Simulation summary

Al1 As1 O4 (I-4, No. 82) | r2SCAN | electron density of states mass 0.56 m_e | effective density of conduction states at 300 K 1.1e+19 per cm³ | distance to the next conduction band 3.84 eV | hole mass 16 m_e | hole density of states mass 28 m_e | effective density of valence states at 300 K 3.6e+21 per cm³
Eu3 O14 Sb3 Zn2 (R-3m, No. 166) | r2SCAN | electron density of states mass 5.7 m_e | effective density of conduction states at 300 K 3.4e+20 per cm³ | distance to the next conduction band of its spin 0.02 eV | distance to the conduction bottom of the other spin 2.33 eV | hole mass 3.8 m_e | hole density of states mass 3.6 m_e